ferroelectric o-phase (Pca21) Hf0.5Zr0.5O2 (001) layer between two grounded Mo (110) contacts, 8 cation planes thick, ordered alloy, bcc Mo strained to fit the film, abrupt single-domain model, polarization relative to cubic fluorite, Ta replacing the metal in the top electrode's first plane, P pointing away from the top interface by r²SCAN+rVV10 (remark: not checked against measurements) -> ΔSBH_n (top interface, relative to unmodified) -0.28 eV
a shorted capacitor of wurtzite Al0.67Sc0.33N (0001) between Ti-ended TiN(111) electrodes, 8 cation planes thick, ordered alloy with zigzag chains of the rarer cation, rock-salt TiN strained to fit the film, abrupt single-domain model, with Nb in place of the metal of the electrode's first plane at its top interface, polarized toward the top interface by r²SCAN+rVV10 (remark: not checked against measurements; the electrode is strained by up to 5.6%) -> ΔSBH_n (top interface, relative to unmodified) -0.15 eV
ferroelectric o-phase (Pca21) Hf0.5Zr0.5O2 (001) layer between two grounded W (110) contacts, 8-cation-plane ordered-alloy film, bcc W electrodes strained to the film's in-plane lattice, abrupt monodomain model, P referenced to cubic fluorite, top electrode's interfacial plane replaced by Mo, polarization directed toward the top interface by PBEsol on r²SCAN+rVV10 geometries (remark: not checked against measurements) -> ΔSBH_n (top interface, relative to unmodified) -0.37 eV
a shorted capacitor of polar (Pca21) Hf0.5Zr0.5O2 (001) between Ti-ended TiN(111) electrodes, 8 cation planes thick, ordered alloy, rock-salt TiN strained to fit the film, abrupt single-domain model, polarization counted from cubic fluorite, with Ta in place of the metal of the electrode's first plane at its top interface, polarized away from the top interface by RPBE on r²SCAN+rVV10 geometries (remark: not checked against measurements; the film became distorted at an interface; the reference film became distorted at an interface) -> ΔSBH_n (top interface, relative to unmodified) 0.04 eV
a shorted capacitor of wurtzite Al0.67Sc0.33N (0001) between Pt(111) electrodes, 8 cation planes thick, ordered alloy with zigzag chains of the rarer cation, fcc Pt strained to fit the film, abrupt single-domain model, with Ta in place of the metal of the electrode's first plane at its top interface, polarized away from the top interface by PBEsol on r²SCAN+rVV10 geometries (remark: not checked against measurements; an electrode reconstructed) -> ΔSBH_n (top interface, relative to unmodified) -0.96 eV